LiBC₄N₄ [P4̄3m, #215]
functional: DFT-LDA
remark: doubtful: it includes the strain energy of another functional's geometry
E_f: 0.02 eV atom⁻¹

InTi₂N [R3̄m, #166]
functional: GGA-PBEsol
E_f: -1.19 eV atom⁻¹

Al₃CuN₂S₂ [P4̄m2, #115]
functional: LAK
E_f: -1.15 eV atom⁻¹

Pb₃Sn₂SeTe₄ [R3m, #160]
functional: rVV10
E_f: -0.39 eV atom⁻¹

W3MoRu2 [Cmmm]
functional: HSE06 hybrid DFT
remark: doubtful: it includes the strain energy of another functional's geometry
E_f: 0.18 eV atom⁻¹

CuIrZn₄ [I4/mmm, #139]
functional: BEEF-vdW
E_f: -0.21 eV atom⁻¹

BiIn₂SbO₈ [Immm, #71]
functional: GGA-PBEsol
E_f: -1.36 eV atom⁻¹

Ba₃Br₅Cl [Amm2, #38]
functional: optB88-vdW
E_f: -2.67 eV atom⁻¹

Rh2AgGe [P4/mmm]
functional: r2SCAN meta-GGA
E_f: -0.07 eV atom⁻¹

BiScLu₂O₆ [R3, #146]
functional: MACE-MPA-0+D3(BJ) (machine-learned potential)
E_f: -3.23 eV atom⁻¹

Ti₄Si₃Ge [Cmmm, #65]
functional: GGA-PBEsol
E_f: -0.59 eV atom⁻¹

ZnSi₃ [P6̄m2, #187]
functional: PET-OMAD-S (machine-learned potential)
E_f: 0.32 eV atom⁻¹

B4P2AsSb [P-4m2]
functional: GGA-PBEsol
E_f: -0.04 eV atom⁻¹

MgCd4Te2Se3 [P1]
functional: r2SCAN meta-GGA
remark: doubtful: it includes the strain energy of another functional's geometry
E_f: -0.79 eV atom⁻¹

HgCd₂MgTe₄ [P4̄2m, #111]
functional: HSE06 hybrid DFT
E_f: -0.63 eV atom⁻¹

Sc2HfVO [P4/mmm]
functional: r2SCAN meta-GGA
remark: not the ground state
E_f: -1.15 eV atom⁻¹